Computed values

formula; system; method; remark; log10 of an upper bound on the rate constant in s⁻¹ (300 °C, in 100 Pa of N2)
gas-phase reaction W(C6H6)2 → W(cyclo[CCHCHCHCHCH])(C6H6) + H; -; a collision-limit estimate on ωB97M-V//PBE0-D3(BJ) with Lindemann falloff; not checked against measurements; -18.5
gas-phase reaction Co(Me-amd)2 → CoH(Me-amd) + CH3NC(CH3)NCH2; Me-amd: N,N'-dimethylacetamidinate; transition-state theory on PBE0-D3(BJ)//ωB97M-V with Lindemann falloff; "the same calculation in ωB97M-V missed its lab check on main-group rates; the saddle lies below the separated products; a ground state's spin is unsure; a bond opens before this saddle, over an unknown barrier"; -5.0
gas-phase reaction CH3CH(CH3)CHC(CH3)CH3 → CH3CHCHC(CH3)CH3 + CH3; -; a collision-limit estimate on CCSD(T)//PBE0-D3(BJ) with Lindemann falloff; not checked against measurements; -8.3
gas-phase reaction MeCpH → MeCp + H; MeCpH: 1-methylcyclopentadiene; a collision-limit estimate on ωB97M(2)//PBE0-D3(BJ) with Lindemann falloff; not checked against measurements; -13.8
the gas-phase reaction Co(acac)3 → Co(acac)2 + acac; acac: acetylacetonate; a collision-limit estimate on r2SCAN-D4//PBE0-D3(BJ) with Lindemann falloff; "not checked against measurements; the products need a change of spin"; 0.7
gas-phase reaction Cu(P(CH3)3)(acac) → Cu(acac) + P(CH3)3; acac: acetylacetonate; a collision-limit estimate on PBE0-D3(BJ) with Lindemann falloff; not checked against measurements; 1.4
gas-phase reaction Al(C2H5)2(CH3) → Al(C2H5)(CH3) + C2H5; -; a collision-limit estimate on ωB97M(2)//PBE0-D3(BJ) with Lindemann falloff; not checked against measurements; -10.1
the gas-phase reaction Ni(Me-amd)2 → Ni(CH3NCNCH3)(Me-amd) + CH3; Me-amd: N,N'-dimethylacetamidinate; a collision-limit estimate on PBE0-D3(BJ) with Lindemann falloff; not checked against measurements; -9.5
gas-phase reaction NbBr5 → NbBr4 + Br; -; a collision-limit estimate on r2SCAN-D4//PBE0-D3(BJ) with Lindemann falloff; not checked against measurements; -4.1
the gas-phase reaction CH3CH(CH3)CH2CH(CH3)CH3 → CH3CH(CH3)CH2CHCH3 + CH3; -; a collision-limit estimate on PBE0-D3(BJ) with Lindemann falloff; not checked against measurements; -11.9
gas-phase reaction WO2Cl → WOCl + O; -; a collision-limit estimate on PBE0-D3(BJ) with Lindemann falloff; not checked against measurements; -45.9
gas-phase reaction ZrCpCl3 → ZrCl3 + Cp; -; a collision-limit estimate on ωB97M-V//PBE0-D3(BJ) with Lindemann falloff; not checked against measurements; -18.4